{"formula": "α-Al2O3", "sg": "R-3c", "case": "(H_i + Mg_Al) complex, spin-1 center in the +2 charge state, symmetry close to C1", "xc": "HSE06", "net spin on all the Al atoms [electrons]": -0.04, "net spin on all the H atoms [electrons]": 0.00, "net spin on all the Mg atoms [electrons]": 0.00, "net spin on all the O atoms [electrons]": 2.04}